{"compound": "Al₂O₇Si₂", "space_group": "#14", "system": "compare: mixture", "method": "RPBE against the same mixture relaxed again", "ΔE_RPBE vs. competing-phase mixture [meV atom⁻¹]": 72}
{"compound": "HfOs₂Sn", "space_group": "#225", "method": "r2SCAN+rVV10", "density [g/cm3]": 16.99, "cohesive energy per atom [eV atom⁻¹]": 7.18}
{"compound": "CN₂Sr", "space_group": "#194", "system": "(101̄0) slab", "method": "r2SCAN", "surface formation energy [J m-2]": 0.5}
{"compound": "Cu₂GeHgS₃Te", "space_group": "#8", "method": "r2SCAN", "density [g/cm3]": 5.91, "decomposition energy (negative if stable) [meV atom⁻¹]": 73, "cohesive energy per atom [eV atom⁻¹]": 3.20}
{"compound": "stannite CdCu₂GeSe₄", "space_group": "#121", "method": "r2SCAN+rVV10", "E_form [eV atom⁻¹]": -0.4}
{"compound": "Be₂CuGaTe₄", "space_group": "#82", "system": "(110) slab", "method": "r2SCAN+rVV10", "surface formation energy [J m-2]": 0.6}
{"compound": "BeF₄Sr", "space_group": "#63", "method": "r2SCAN+U, scaled to measurement", "r²SCAN+U emission energy Eem of Mn²⁺ [eV]": 2.53}
{"compound": "Ni₃Sc₆Zn₂", "space_group": "#139", "method": "r2SCAN", "remark": "the magnetic order is undecided", "net magnetization [Bohr magnetons per atom]": 0.1}
{"compound": "CaGeI₄", "space_group": "#65", "method": "r2SCAN", "net magnetization [Bohr magnetons per atom]": 0.0}
{"compound": "Ba₆In₃Mg₂₀", "space_group": "#166", "system": "pair: In Mg", "method": "a learned potential", "energy cost of the most favorable two-atom site exchange from a machine learning interatomic potential, in cells relaxed by that potential and not by DFT [eV]": -0.03, "energy above the parent crystal of the most favorable other chemical ordering, from a machine-learning interatomic potential in cells optimized by it and not by DFT (smallest cells, or any if clearly below the parent) [meV atom⁻¹]": -3}
{"compound": "W3Te2Se4", "space_group": "Cm", "method": "r2SCAN", "E_form [eV atom⁻¹]": -0.4}
{"compound": "GaMg₂NaTe₄", "space_group": "#31", "method": "r2SCAN+rVV10", "net magnetization [Bohr magnetons per atom]": 0.0}
{"compound": "Ag24CAs7HS31", "space_group": "Cm", "method": "r2SCANh", "theoretical band gap Eg [eV]": 1.4}
{"compound": "C₈S₅Zr₁₂", "space_group": "#160", "system": "compare: mixture", "method": "BEEF-vdW", "E_f (BEEF-vdW) [eV atom⁻¹]": -1.159, "standard deviation σ_BEEF of the formation energy E_f [eV atom⁻¹]": 0.171, "spread in the energy relative to the mixture of competing phases [meV atom⁻¹]": 16, "ensemble probability of stability against decomposition into its competing phases [%]": 0.00}
{"compound": "Au₂Ta₃", "space_group": "#139", "system": "(114) slab", "method": "r2SCAN+rVV10", "work function φ [eV]": 4.4}
{"compound": "CoNi9", "space_group": "P21", "system": "(001) surface", "method": "r2SCAN", "H₂O adsorption energy ΔE_ads in the molecular state from r2SCAN [eV]": -0.54}
{"compound": "double perovskite La₂LiO₆Ru", "system": "(102̄) slab", "method": "r2SCAN", "surface formation energy [J m-2]": 1.1}
{"compound": "N₄Sc₃Zr", "space_group": "#221", "system": "(100) slab", "method": "r2SCAN", "surface formation energy [J m-2]": 1.5}
{"compound": "KAgMgSnO4", "space_group": "P21/m", "method": "r2SCAN", "net magnetization [Bohr magnetons per atom]": 0.0}
{"compound": "Bi₃CuZr₂", "space_group": "#115", "method": "r2SCAN+rVV10", "shear modulus of elasticity [GPa]": 43, "Young's modulus [GPa]": 111}
{"compound": "N₆P₃Zn₂", "space_group": "#217", "method": "r2SCAN", "E_form [eV atom⁻¹]": -0.5}
{"compound": "Ag₂CuPSe₄", "space_group": "#82", "method": "HSE06", "E_form [eV atom⁻¹]": -0.2}
{"compound": "MgAl8V3O16", "space_group": "P1", "method": "r2SCAN+U", "bulk modulus B0 [GPa]": 209}
{"compound": "LiO₅Sr₂Ta", "space_group": "#46", "method": "BEEF-vdW", "net magnetization [Bohr magnetons per atom]": 0.0}
{"compound": "Br₁₀OsPr₆", "space_group": "#2", "system": "(001) slab", "method": "r2SCAN+rVV10", "remark": "4f levels left out", "semi-local DFT electron affinity (EA) [eV]": 3.92, "semilocal IP [eV]": 4.07}
{"compound": "Fe₃Pd₁₂Ru", "space_group": "#123", "method": "r2SCAN", "E_form [eV atom⁻¹]": -0.1}
{"compound": "Sr2ZnO3", "space_group": "C2/c", "method": "r2SCAN", "V/N [Å^3/atom]": 15}
{"compound": "Ta16W16O87Te", "space_group": "R3m", "method": "r2SCAN", "net magnetization [Bohr magnetons per atom]": 0.0}
{"compound": "AlGeS", "space_group": "#166", "method": "r2SCAN+D4", "net magnetization [Bohr magnetons per atom]": 0.0}
{"compound": "SrBe3O4", "space_group": "P-62c", "method": "r2SCAN", "ε∞ (r2SCAN)": 2.98}
{"compound": "N₃SrZr₂", "space_group": "#164", "method": "PBEsol", "theoretical band gap Eg [eV]": 0.0}
{"compound": "As₄BaSc₈Se₆", "space_group": "#63", "method": "r2SCAN", "γ (most stable face and termination) [J m-2]": 0.44, "work function of the most stable termination of the lowest-energy surface [eV]": 4.38}